Computed values

We ran evGW0 from r²SCAN on TlCd5O7H6F5 (space group Pm, No. 6) and found that its minimum direct band gap (evGW0) is 3.40 eV.

When ordered In0.5Ga0.5BO3 (space group R-3, No. 148) is calculated with evGW0 from r²SCAN, the minimum direct band gap (evGW0) is 6.82 eV.

We ran evGW0 from r²SCAN on ordered In0.5Al0.5BO3 (space group R32, No. 155) and found that its minimum direct band gap (evGW0) is 7.31 eV.

When ordered Rb0.5Li0.5NO3 (space group I-42d, No. 122) is calculated with evGW0 from r²SCAN, the minimum direct band gap (evGW0) is 8.71 eV.

When Li2GeS3 (space group Cmc21) is calculated with evGW0 from r²SCAN, the minimum direct band gap (evGW0) is 4.85 eV.

When NbBaRbO4 (space group P2_12_12_1, No. 19) is calculated with evGW0 from r²SCAN, the minimum direct band gap (evGW0) is 6.94 eV.

We ran evGW0 from r²SCAN on Ta2Mg2YLaCa2O12 (space group P1, No. 1) and found that its minimum direct band gap (evGW0) is 7.22 eV.